Relaxed structures from a DFT study of randomly placed Ge atoms on Ru sites in Ru (P63/mmc); 6.2 per 100 lattice sites

They can include metastable forms, forms that only their symmetry keeps from distorting, and reference structures, such as a clean host or a free molecule. Many lattices were held, and may come from another functional. Learned potentials proposed many of the starting structures, and made any amorphous part.

A periodic cell (12 Ge and 180 Ru atoms), relaxed in PBEsol with the lattice free:
192
Lattice="5.3766 -9.3053 -8.5092 10.7441 -0.0133 8.518 -5.3672 -9.3155 8.5265" pbc="T T T"
Ru 6.702 -8.546 -5.354
Ru 5.384 -10.83 -5.31
Ru 4.029 -8.526 -5.348
Ru 2.695 -12.416 -3.161
Ru 5.403 -12.424 -3.21
Ru 4.024 -10.068 -3.242
Ru 6.747 -10.069 -3.243
Ru 9.408 -10.092 -3.221
Ru 5.382 -7.761 -3.244
Ru 2.688 -7.739 -3.227
Ru 8.038 -7.73 -3.249
Ru 4.015 -5.46 -3.238
Ge 2.705 -15.492 -1.07
Ru 1.349 -13.163 -1.054
Ru 6.736 -13.176 -1.06
Ru 4.037 -13.144 -1.072
Ru 10.731 -10.852 -1.055
Ge 5.373 -10.832 -1.146
Ru 8.063 -10.844 -1.058
Ge 1.365 -8.619 -1.059
Ru 4.06 -8.516 -1.066
Ru 6.699 -8.515 -1.062
Ge 9.424 -8.474 -1.14
Ru 12.119 -8.542 -1.062
Ru 2.684 -6.238 -1.055
Ru 8.07 -6.219 -1.074
Ru 1.345 -3.848 -1.062
Ru 2.719 -10.873 -1.04
Ge 5.346 -6.183 -1.045
Ru 3.999 -3.874 -1.036
Ru 0.01 -3.1 1.045
Ru 5.373 -3.105 1.027
Ru 0.007 -17.071 1.073
Ru 2.688 -17.063 1.107
Ru 4.043 -14.784 1.101
Ru 6.755 -14.786 1.076
Ru 1.356 -14.736 1.095
Ru 10.737 -12.459 1.078
Ru 0.014 -12.421 1.108
Ru 2.668 -12.403 1.076
Ru 8.086 -12.443 1.091
Ru 1.358 -10.097 1.121
Ru 4.035 -10.089 1.118
Ru 6.693 -10.109 1.076
Ru 12.117 -10.086 1.059
Ru 14.757 -10.091 1.062
Ru 0.001 -7.764 1.13
Ru 2.698 -7.784 1.1
Ru 5.38 -7.782 1.118
Ru 8.059 -7.803 1.086
Ru 10.757 -7.768 1.087
Ru 13.431 -7.764 1.081
Ru 6.746 -5.452 1.075
Ru 9.407 -5.453 1.074
Ru 1.345 -5.441 1.083
Ru 4.024 -5.436 1.107
Ru 2.684 -3.108 1.073
Ru 1.343 -0.768 1.059
Ge 5.374 -12.496 1.158
Ge 9.416 -10.145 1.167
Ru 4.043 -17.861 3.225
Ru 0.004 -15.523 3.209
Ru 2.697 -15.516 3.182
Ru 5.377 -15.513 3.211
Ru 8.064 -15.525 3.221
Ru -1.348 -13.191 3.171
Ru 1.344 -13.186 3.189
Ru 9.428 -13.202 3.215
Ru 12.072 -13.214 3.192
Ru 0.003 -10.867 3.191
Ru 2.698 -10.869 3.218
Ru 5.375 -10.867 3.25
Ru 10.76 -10.898 3.248
Ru 13.431 -10.858 3.189
Ru 6.729 -8.55 3.224
Ru 12.099 -8.567 3.211
Ru -1.337 -8.534 3.207
Ru 1.342 -8.525 3.199
Ru 4.045 -8.532 3.235
Ru 9.391 -8.53 3.245
Ru 0.023 -6.216 3.201
Ru 2.69 -6.212 3.215
Ru 5.358 -6.226 3.188
Ru 8.081 -6.238 3.202
Ru 10.742 -6.218 3.217
Ru 13.43 -6.212 3.177
Ge -1.346 -3.878 3.195
Ru 1.394 -3.892 3.19
Ru 3.992 -3.889 3.213
Ge 6.714 -3.888 3.196
Ru 9.424 -3.896 3.195
Ru 2.687 -1.557 3.159
Ru 5.37 -1.535 3.19
Ru 4.021 -13.207 3.266
Ru 6.737 -13.214 3.261
Ru 8.05 -10.892 3.26
Ru 5.396 -17.061 5.283
Ru 8.061 -17.078 5.335
Ru 1.356 -14.775 5.3
Ru 6.727 -14.759 5.345
Ru 9.405 -14.755 5.338
Ru 12.087 -14.754 5.318
Ru -2.706 -12.406 5.321
Ge 0.002 -12.412 5.345
Ru 2.7 -12.409 5.332
Ru 5.368 -12.428 5.327
Ru -1.36 -10.069 5.324
Ru 1.367 -10.075 5.328
Ru 9.411 -10.099 5.324
Ru 12.113 -10.112 5.298
Ru -2.674 -7.783 5.298
Ru 0.006 -7.763 5.342
Ru 2.682 -7.774 5.318
Ru 5.383 -7.762 5.325
Ru 8.063 -7.76 5.34
Ru 10.763 -7.759 5.308
Ru -1.32 -5.439 5.329
Ru 1.347 -5.435 5.318
Ru 4.036 -5.437 5.347
Ru 9.389 -5.426 5.288
Ru 12.093 -5.437 5.303
Ru 2.694 -3.1 5.34
Ru 5.37 -3.107 5.344
Ru 10.758 -3.116 5.324
Ru 6.71 -0.779 5.33
Ru 4.038 -14.755 5.356
Ru 8.07 -12.426 5.362
Ru 10.756 -12.435 5.353
Ru 4.03 -10.09 5.361
Ru 6.729 -10.087 5.353
Ru 6.722 -5.44 5.367
Ru 8.066 -3.112 5.358
Ru 2.681 -10.887 7.424
Ru 5.383 -10.876 7.441
Ru -4.042 -8.547 7.449
Ru 1.351 -8.544 7.445
Ru 4.036 -8.53 7.445
Ru 2.665 -6.203 7.446
Ru 6.709 -3.873 7.432
Ru 8.058 -1.565 7.447
Ru 9.39 -17.849 7.454
Ru 5.371 -15.488 7.464
Ru 8.076 -15.533 7.462
Ru 10.724 -15.538 7.482
Ru 1.364 -13.188 7.506
Ru 4.034 -13.204 7.467
Ru 6.719 -13.212 7.463
Ru 9.419 -13.191 7.462
Ru -2.684 -10.89 7.452
Ru -0.007 -10.853 7.486
Ru 8.077 -10.861 7.466
Ru 10.751 -10.913 7.474
Ru -1.323 -8.55 7.475
Ru 6.735 -8.539 7.459
Ru 9.402 -8.542 7.459
Ru 0.034 -6.222 7.457
Ru 5.39 -6.221 7.456
Ru 8.024 -6.221 7.481
Ge 10.697 -6.129 7.461
Ru 4.026 -3.88 7.462
Ru 9.392 -3.845 7.469
Ru 10.757 -1.535 7.455
Ru 6.706 -14.76 9.605
Ru 9.403 -14.752 9.58
Ru 2.703 -12.455 9.585
Ru 5.386 -12.455 9.59
Ru 8.055 -12.421 9.594
Ru -1.322 -10.093 9.595
Ru 1.327 -10.085 9.605
Ge 4.035 -10.103 9.58
Ru 6.746 -10.091 9.603
Ru 9.386 -10.101 9.58
Ru 0.01 -7.761 9.591
Ru 5.398 -7.763 9.604
Ru 8.067 -7.773 9.591
Ru 2.666 -7.737 9.588
Ru 4.028 -5.448 9.57
Ru 6.697 -5.448 9.594
Ru 9.382 -5.431 9.593
Ru 8.046 -3.104 9.553
Ru 6.706 -13.198 11.716
Ru 5.376 -10.882 11.749
Ru 8.067 -10.876 11.725
Ru 2.684 -10.85 11.735
Ru 1.353 -8.55 11.712
Ru 4.03 -8.56 11.746
Ru 6.729 -8.534 11.716
Ru 5.371 -6.229 11.722
Ru 8.039 -6.238 11.743
Ru 4.029 -10.102 13.834
Ru 6.724 -10.094 13.845
Ru 5.375 -7.77 13.856

A periodic cell (12 Ge and 180 Ru atoms), relaxed in PBEsol with the lattice free:
192
Lattice="-8.0625 9.3021 -4.2599 -2.686 4.6497 12.7738 10.755 9.3064 -0.0002" pbc="T T T"
Ru -6.711 8.528 -3.234
Ru -5.372 10.856 -3.193
Ru -2.694 10.859 -3.209
Ru -4.034 13.183 -3.194
Ru -1.33 13.186 -3.215
Ru 0.001 15.506 -3.197
Ru 2.679 15.511 -3.231
Ru 1.353 17.821 -3.218
Ge -3.96 5.379 -1.134
Ru -1.294 5.43 -1.073
Ru 1.343 5.456 -1.06
Ru -5.349 7.731 -1.098
Ru -0.033 7.727 -1.081
Ru 2.692 7.721 -1.061
Ru -2.691 7.774 -1.064
Ru -6.703 10.082 -1.076
Ru -4.027 10.083 -1.083
Ru -1.39 10.052 -1.083
Ru -5.386 12.39 -1.084
Ru -2.681 12.399 -1.052
Ru 8.1 12.384 -1.059
Ru -0.019 12.453 -1.078
Ru -1.34 14.722 -1.072
Ru 1.344 14.698 -1.067
Ru 4.032 14.726 -1.064
Ru -0.02 17.047 -1.077
Ge 2.679 17.071 -1.071
Ge 1.221 10.09 -1.047
Ge 4.151 10.099 -1.047
Ru 6.771 10.066 -1.045
Ru 2.67 12.402 -1.05
Ru 5.371 12.437 -1.019
Ru -8.049 10.841 1.033
Ru -2.703 10.835 1.028
Ru -6.715 13.187 1.031
Ru -4.041 13.191 1.02
Ru -1.355 13.188 1.039
Ru 0.01 1.56 1.075
Ru -1.34 3.882 1.066
Ru 1.341 3.877 1.06
Ru -2.717 6.199 1.051
Ru -0.022 6.208 1.083
Ru 2.687 6.202 1.055
Ru 5.376 6.198 1.085
Ru -4.016 8.544 1.053
Ru -1.345 8.527 1.056
Ru 1.358 8.52 1.078
Ru 4.031 8.524 1.099
Ru 6.724 8.525 1.06
Ru -6.762 8.569 1.082
Ru -5.383 10.849 1.052
Ru 2.696 10.844 1.076
Ru 5.406 10.844 1.107
Ru -0.025 10.859 1.113
Ru 8.06 10.87 1.056
Ru 1.328 13.171 1.054
Ru 4.008 13.153 1.072
Ru 6.706 13.229 1.087
Ru -2.686 15.506 1.06
Ru 0.016 15.503 1.052
Ru 2.637 15.522 1.09
Ge 5.263 15.578 1.086
Ru -1.35 17.841 1.054
Ru 1.334 17.84 1.112
Ru 0 3.103 3.204
Ru -1.316 5.416 3.195
Ru 1.335 5.433 3.181
Ru 4.025 5.438 3.189
Ru 2.687 7.743 3.198
Ru -5.375 7.795 3.213
Ru -2.681 7.771 3.186
Ru -0.016 7.762 3.192
Ru 5.393 7.752 3.197
Ru -6.684 10.042 3.213
Ru -1.339 10.038 3.172
Ru -4.048 10.068 3.186
Ru 1.35 10.074 3.156
Ru 4.044 10.091 3.18
Ru 6.741 10.074 3.209
Ru 9.393 10.109 3.177
Ge -8.047 12.4 3.167
Ru -5.376 12.384 3.183
Ge -2.706 12.409 3.177
Ru 0.011 12.404 3.178
Ru 2.659 12.401 3.165
Ru 5.35 12.376 3.17
Ru 8.099 12.366 3.194
Ru 1.357 14.721 3.197
Ru 4.019 14.726 3.199
Ru -4.036 14.762 3.185
Ru -1.338 14.761 3.182
Ru -2.688 17.056 3.195
Ru -0.003 17.052 3.192
Ru 2.686 17.063 3.182
Ru 1.318 19.371 3.21
Ge -3.967 5.391 3.271
Ru -1.364 3.872 5.297
Ru 0.015 6.201 5.335
Ru 2.678 6.214 5.312
Ru -4.021 8.518 5.327
Ru -1.341 8.506 5.326
Ru 1.36 8.516 5.315
Ru 4.029 8.529 5.31
Ge 0.006 10.842 5.321
Ru 2.712 10.843 5.327
Ru 5.378 10.815 5.334
Ru -8.059 10.856 5.33
Ru -5.355 10.857 5.324
Ru 8.067 10.856 5.324
Ru -9.403 13.182 5.341
Ru 1.348 13.199 5.344
Ge 4.04 13.17 5.329
Ru -5.372 15.513 5.326
Ru -2.669 15.488 5.323
Ru 0.006 15.499 5.306
Ru 2.658 15.509 5.311
Ru -4.034 17.84 5.319
Ru -1.342 17.829 5.324
Ru 1.36 17.818 5.34
Ru 4.037 17.839 5.319
Ru -0.012 20.17 5.321
Ru -2.656 6.225 5.366
Ru -2.711 10.866 5.352
Ru -6.71 13.179 5.354
Ru -4.022 13.189 5.352
Ru -1.345 13.218 5.365
Ru 6.76 13.167 5.363
Ru 5.408 15.541 5.352
Ru -5.362 7.762 7.413
Ru -4.017 10.074 7.433
Ru 4.032 10.075 7.446
Ru -8.057 12.403 7.421
Ru -5.365 12.411 7.446
Ru -2.684 12.409 7.446
Ru -6.717 14.742 7.448
Ru -4.036 14.74 7.445
Ru 4.035 14.725 7.437
Ru 6.741 14.73 7.413
Ru 0.003 17.048 7.423
Ru -2.69 17.058 7.426
Ru 2.703 17.051 7.394
Ru -1.344 19.374 7.449
Ru 1.351 19.381 7.41
Ru -1.334 5.448 7.475
Ru 1.359 5.459 7.46
Ru -2.666 7.741 7.479
Ru 2.694 7.722 7.469
Ru 0.007 7.755 7.454
Ru -6.709 10.081 7.457
Ru -1.337 10.075 7.481
Ru 1.363 10.071 7.491
Ru 6.728 10.072 7.468
Ru 0.005 12.393 7.473
Ru 2.695 12.384 7.488
Ru 5.402 12.399 7.485
Ru 8.046 12.394 7.483
Ru -1.337 14.735 7.47
Ru 1.349 14.731 7.469
Ru -5.374 17.06 7.467
Ru 0.011 21.707 7.479
Ru -8.026 10.866 9.53
Ru -5.348 10.861 9.514
Ru -2.7 15.514 9.546
Ge 5.397 15.5 9.547
Ru 4.053 17.83 9.542
Ru -2.657 6.209 9.603
Ru -0.006 6.204 9.588
Ru -4.011 8.545 9.576
Ru -1.337 8.532 9.597
Ru 1.355 8.523 9.593
Ru -2.691 10.841 9.572
Ru 5.383 10.843 9.599
Ru 0.008 10.854 9.56
Ru 2.705 10.858 9.592
Ru -6.726 13.165 9.577
Ru -4.029 13.182 9.561
Ru -1.329 13.195 9.567
Ru 1.338 13.184 9.572
Ru 4.035 13.161 9.556
Ru 6.728 13.163 9.596
Ru 0.016 15.466 9.565
Ru 2.701 15.512 9.554
Ru -1.368 17.83 9.562
Ge 1.345 17.837 9.563
Ru -1.333 5.434 11.716
Ru -2.68 7.751 11.729
Ru 0.007 7.753 11.698
Ru 1.336 10.098 11.706
Ru 4.027 10.093 11.698
Ru 2.711 12.383 11.708
Ru 5.381 12.398 11.704
Ru 6.714 14.737 11.741

A periodic cell (12 Ge and 180 Ru atoms), relaxed in PBEsol with the lattice free:
192
Lattice="1.3376 -2.3364 12.7717 -12.0961 -6.9783 0.0119 6.7258 -11.633 -4.2522" pbc="T T T"
Ru -5.365 -17.068 -3.184
Ru -2.682 -17.061 -3.192
Ru 1.322 -14.758 -3.226
Ru -4.028 -14.732 -3.166
Ru -1.347 -14.737 -3.199
Ru -0.027 -12.39 -3.162
Ge 2.686 -12.406 -3.199
Ru 5.416 -12.398 -3.201
Ru 4.061 -10.068 -3.191
Ru -5.372 -15.514 -1.077
Ru -2.677 -15.511 -1.106
Ru -0.042 -15.519 -1.059
Ru -6.705 -13.188 -1.07
Ru -4.036 -13.175 -1.097
Ru -1.351 -13.186 -1.087
Ru 1.33 -13.163 -1.057
Ru 4.052 -13.178 -1.064
Ru -5.375 -10.854 -1.06
Ru 0 -10.863 -1.067
Ru 5.382 -10.874 -1.077
Ru -8.062 -10.845 -1.101
Ru -4.034 -8.525 -1.073
Ru 1.348 -8.536 -1.058
Ru 4.037 -8.523 -1.064
Ru -2.693 -6.207 -1.058
Ru 0.003 -6.206 -1.065
Ru 2.691 -6.217 -1.071
Ru 1.357 -3.879 -1.083
Ru -4.031 -17.849 -1.048
Ru 2.706 -10.874 -1.046
Ru -2.69 -10.85 -1.043
Ru -6.713 -8.526 -1.05
Ru -1.344 -8.521 -1.048
Ru 2.722 -12.42 1.049
Ru -4.033 -10.073 1.044
Ru -1.371 -10.05 1.042
Ru -1.344 -5.412 1.024
Ru -2.692 -3.114 1.015
Ru 0.03 -3.08 1.006
Ru -5.383 -17.08 1.093
Ru -2.69 -17.07 1.061
Ru 1.316 -14.754 1.101
Ru -6.745 -14.741 1.069
Ge -4.035 -14.746 1.062
Ru -1.334 -14.742 1.071
Ge -8.071 -12.403 1.086
Ru -5.357 -12.386 1.075
Ru -2.705 -12.392 1.052
Ge 0.012 -12.407 1.075
Ru 5.372 -12.422 1.053
Ru -9.423 -10.071 1.059
Ru -6.689 -10.072 1.074
Ru 1.373 -10.063 1.057
Ru 4.033 -10.081 1.067
Ru -10.755 -7.761 1.073
Ru -8.06 -7.769 1.068
Ru -5.388 -7.756 1.078
Ru -2.681 -7.75 1.079
Ru 0.008 -7.757 1.074
Ru 2.694 -7.809 1.071
Ru -6.725 -5.413 1.064
Ru -4.021 -5.413 1.062
Ru 1.318 -5.413 1.054
Ge -1.219 -3.795 3.117
Ru -4.044 -17.867 3.193
Ge -1.345 -17.85 3.194
Ru -5.368 -15.495 3.198
Ru -2.687 -15.489 3.225
Ru -0.007 -15.471 3.213
Ru 2.688 -15.52 3.176
Ru -4.029 -13.197 3.229
Ru -1.322 -13.212 3.243
Ru 4.036 -13.201 3.196
Ru 6.72 -13.192 3.215
Ru -5.39 -10.856 3.205
Ru 0.034 -10.87 3.223
Ru 2.679 -10.862 3.185
Ru 5.383 -10.883 3.151
Ru -8.056 -10.844 3.227
Ge -2.694 -10.843 3.22
Ru -9.414 -8.538 3.196
Ru -6.701 -8.524 3.203
Ru -4.025 -8.476 3.194
Ru -1.347 -8.468 3.191
Ru 1.355 -8.538 3.161
Ru 4.035 -8.539 3.196
Ru -8.073 -6.21 3.215
Ru -5.403 -6.233 3.188
Ru -2.659 -6.188 3.226
Ru 0.017 -6.214 3.157
Ru 2.677 -6.212 3.217
Ge -4.148 -3.876 3.202
Ru 1.392 -3.897 3.194
Ru 0.029 -1.498 3.196
Ru -6.711 -13.183 3.25
Ru 1.346 -13.208 3.253
Ge -5.387 -17.063 5.319
Ru 1.348 -14.75 5.342
Ru -6.759 -14.745 5.333
Ru -4.01 -14.721 5.326
Ru -1.345 -14.743 5.342
Ru 4.031 -14.731 5.35
Ru -8.078 -12.42 5.296
Ru -5.369 -12.406 5.321
Ru 0.003 -12.412 5.323
Ru 2.698 -12.407 5.321
Ru 5.378 -12.448 5.315
Ru -9.418 -10.104 5.339
Ru -6.716 -10.079 5.338
Ru 1.371 -10.133 5.33
Ru 4.002 -10.088 5.31
Ge 0.06 -7.865 5.346
Ru -10.766 -7.771 5.339
Ru -8.078 -7.761 5.294
Ru -5.364 -7.758 5.342
Ru -2.728 -7.778 5.346
Ru 2.723 -7.768 5.334
Ru -6.711 -5.433 5.299
Ru 1.33 -5.44 5.326
Ru -2.705 -3.115 5.332
Ru 0.021 -3.091 5.339
Ru -4.029 -19.428 5.351
Ru -2.674 -17.055 5.362
Ru -0.022 -17.06 5.35
Ru -2.691 -12.413 5.378
Ru -4.036 -10.053 5.364
Ru -1.337 -10.12 5.353
Ru -4.099 -5.425 5.365
Ge -1.385 -5.414 5.409
Ru -1.344 -17.848 7.442
Ru 2.68 -15.514 7.415
Ru 4.031 -13.194 7.441
Ru -2.687 -10.865 7.446
Ru 2.698 -10.865 7.446
Ru 1.357 -3.886 7.437
Ru -4.038 -17.837 7.496
Ru -5.343 -15.531 7.496
Ru -2.687 -15.512 7.47
Ru 0.007 -15.516 7.464
Ge -6.715 -13.189 7.456
Ru -4.006 -13.197 7.478
Ru -1.359 -13.191 7.473
Ru 1.341 -13.189 7.452
Ru 6.724 -13.199 7.454
Ru 0 -10.869 7.456
Ru 5.37 -10.856 7.484
Ru -8.071 -10.835 7.461
Ru -5.387 -10.817 7.464
Ru -9.432 -8.572 7.465
Ru 1.355 -8.555 7.506
Ru 4.01 -8.559 7.461
Ru -6.712 -8.547 7.469
Ru -4.047 -8.546 7.479
Ru -1.358 -8.533 7.498
Ru -5.369 -6.217 7.482
Ru -2.715 -6.226 7.507
Ru 0.021 -6.229 7.512
Ru 2.654 -6.225 7.457
Ru -1.358 -3.875 7.489
Ru -5.391 -17.081 9.575
Ru -6.724 -14.757 9.645
Ru -4.034 -14.74 9.594
Ru -1.327 -14.737 9.577
Ru -8.076 -12.413 9.599
Ru -5.379 -12.405 9.598
Ru -2.688 -12.416 9.601
Ru -0.007 -12.408 9.563
Ru 2.661 -12.408 9.582
Ru -9.419 -10.073 9.595
Ru -6.721 -10.089 9.599
Ru -4.035 -10.088 9.595
Ru -1.35 -10.099 9.594
Ru 1.354 -10.119 9.605
Ru 4.02 -10.098 9.582
Ru -8.075 -7.768 9.624
Ru -5.381 -7.768 9.607
Ru -2.698 -7.773 9.608
Ru -0.009 -7.771 9.592
Ru 2.688 -7.764 9.595
Ru -4.042 -5.436 9.585
Ru -1.357 -5.445 9.566
Ru 1.343 -5.444 9.592
Ru 0.007 -3.113 9.586
Ru -8.068 -10.861 11.715
Ru -6.721 -8.55 11.734
Ru -9.414 -8.539 11.731
Ru -4.04 -8.536 11.722
Ru -5.392 -6.212 11.715
Ru -2.697 -6.223 11.71
Ru -0.006 -6.215 11.71
Ru -1.346 -3.885 11.677
Ru 1.347 -3.879 11.683
